{"compound": "LaCu8Al4", "space_group": "I4/mmm", "method": "DFT-r2SCAN", "width of the hyperbolic frequency range [eV]": 0.00, "interband ε2 averaged over 800–2500 nm": 50}
{"compound": "CsBaVS₄", "space_group": "Pnma, no. 62", "method": "r2SCAN+rVV10", "energy spacing of the two uppermost valence bands [eV]": 0.00}
{"compound": "ytterbium pyrogermanate", "space_group": "Fd3̄m, no. 227", "method": "DFT-r2SCAN", "closest Ge–O contact distance [angstrom]": 1.90, "closest Yb–O contact distance [angstrom]": 2.13}
{"compound": "germanium(IV) sulfide", "space_group": "P4₂/nmc, no. 137", "experiment": "GeS2 (amorphous): shear modulus = 8.9 GPa, Young's modulus = 20 GPa, bulk modulus = 13.5 GPa; GeS2 (orthorhombic, Fdd2): density = 3.01 g/cm³", "method": "r2SCAN+rVV10", "shear modulus [GPa]": 19.3, "Young modulus [GPa]": 48.9, "Poisson's ratio": 0.26, "theoretical density [g/cm3]": 3.42, "bulk modulus B [GPa]": 25.9, "AU": 7.5}
{"compound": "La₂ScRh₄Ga₃", "space_group": "P4̄m2, no. 115", "method": "DFT-r2SCAN", "La 5d contribution to N(EF) in states per eV per La atom": 0.77, "La 4f contribution to N(EF) in states per eV per La atom": 0.080, "Sc 3d contribution to N(EF) in states per eV per Sc atom": 0.85, "Rh 4d contribution to N(EF) in states per eV per Rh atom": 0.36, "Ga 4s contribution to N(EF) in states per eV per Ga atom": 0.056, "Ga 4p contribution to N(EF) in states per eV per Ga atom": 0.47}
{"compound": "La₃AuZn₃", "space_group": "Imm2, no. 44", "method": "DFT-r2SCAN", "Re(ε) at 633 nm": -11, "imaginary relative permittivity (2nk) at 633 nm": 16}
{"compound": "Gd₁₀S₁₉", "space_group": "P4₂/n, no. 86", "method": "DFT-r2SCAN", "first-neighbor distance r(S–S) [angstrom]": 2.15, "closest Gd–S contact distance [angstrom]": 2.80}
{"compound": "BaPuBr6", "space_group": "R-3", "method": "r2SCAN+U", "magnetisation μ0M [T]": 0.15}
{"compound": "Sr₂HfZrAs₄", "space_group": "P2/m, no. 10", "method": "DFT-r2SCAN", "reflectivity at 450 nm [%]": 26, "reflectivity at 550 nm [%]": 41, "reflectivity at 633 nm [%]": 44, "reflectivity at 650 nm [%]": 44}
{"compound": "Sr₃NpO₆", "space_group": "R3̄, no. 148", "method": "r2SCAN+U", "number of 6d electrons per neptunium atom in filled states": 1.7, "band center ε_6d − E_VBM of occupied Np states [eV]": -2.69, "number of 5f electrons per neptunium atom in filled states": 3.5, "band center ε_5f − E_VBM of occupied Np states [eV]": -1.10, "number of 2p electrons per oxygen atom in filled states": 4.9, "band center ε_2p − E_VBM of occupied O states [eV]": -1.58}
{"compound": "Sr₃Cu₂O₄Cl₂", "space_group": "I4/mmm, no. 139", "method": "DFT-r2SCAN", "mn* parallel to the (001) plane [m0]": 0.64}
{"compound": "K6H4S", "space_group": "Cmcm", "method": "r2SCAN+rVV10", "number of 3p electrons per potassium atom in filled states": 6.0, "band center ε_3p − E_VBM of occupied K states [eV]": -13.76, "number of 1s electrons per hydrogen atom in filled states": 1.6, "band center ε_1s − E_VBM of occupied H states [eV]": -1.32, "number of 3p electrons per sulfur atom in filled states": 5.4, "band center ε_3p − E_VBM of occupied S states [eV]": -0.65}